DFT results

## single Rh atom on freestanding GaS monolayer with one S vacancy in the top S layer
HSE06+rVV10 on r²SCAN+rVV10 geometries results
remark: the same calculation in r2SCAN+rVV10 missed its lab check
adsorption energy at the most stable site, relative to the isolated atom (positive = bound): 6.21 eV
E$_{TS}$ (through-sheet penetration, free atom = 0): -2.01 eV
most favorable site energy, adatom on the perfect sheet as reference: -4.06 eV
relative energy of the pass-through transition state (zero: adatom on pristine sheet): 0.14 eV